DFT results

* thermal ALD of Mo on Mo(321) from MoH2Cp2, then H2, doses: 10 Pa for 2 s then 100 Pa for 10 s, with 5 s purges: a mean-field microkinetic model on rev-vdW-DF2 (worse than guessing on published processes) (remark: this model missed its lab check; every site acts as a step edge in the model; the precursor already loosens a ligand as it lands; the model has no sink for the precursor's carbon, so any that stays limits growth; saturation is unsure, as dense layers rebuild the surface; no growth of Mo, with solid MoC favoured; that may be false, as this functional puts deposition too far uphill) net Mo GPC at 100 °C 0.00 atoms/nm², net Mo GPC at 200 °C 0.00 atoms/nm²